Calculated properties

- β-gallium(III) oxide (space group C2/m), interstitial Ni (Ni_i) diffusion, path: the lowest for long-range travel along one line, charge +1: PBEsol (remark: not checked against measurements) barrier height for migration 0.08 eV